Simulation summary

## GaVI3 in Cmcm
r²SCAN+rVV10 results
remark: the magnetic order is undecided
net magnetization: 0.60 μB/atom

## Co15Cr(TeO3)8F16 in P1
r²SCAN+U results
net magnetization: 0.02 μB/atom

## CrGaFeO4 in Imma
r²SCAN+U results
net magnetization: 0.00 μB/atom

## TiBeN2 in Pna2_1
r2SCAN results
net magnetization: 0.00 μB/atom

## Ir6Y2B in Fm-3m
r2SCAN results
net magnetization: 0.00 μB/atom

## K8HO3 in R-3m
r²SCAN+rVV10 results
net magnetization: 0.07 μB/atom

## Al6Cu7Rh in P3m1
r2SCAN results
net magnetization: 0.00 μB/atom

## InCs7As8S16 in P1
r²SCAN+rVV10 results
net magnetization: 0.00 μB/atom

## W2Cs2O7 in Cmce
r²SCAN+U+rVV10 results
net magnetization: 0.00 μB/atom

## Ra3Ge2Si2Se in Ima2
r²SCAN+rVV10 results
net magnetization: 0.00 μB/atom

## CuPt5Ge3 in I-4m2
r2SCAN results
net magnetization: 0.00 μB/atom

## Ba3As14 in R-3m
r2SCAN results
net magnetization: 0.00 μB/atom

## Sr2VO4Cl in Pbcm
r2SCAN results
net magnetization: 0.00 μB/atom

## Zn11NiY in C2/m
r2SCAN results
net magnetization: 0.00 μB/atom

## U5AgRb12Br36 in P-1
r²SCAN+U results
remark: the magnetic order is undecided
net magnetization: 0.09 μB/atom

## YSi3 in I4/mmm
r2SCAN results
net magnetization: 0.00 μB/atom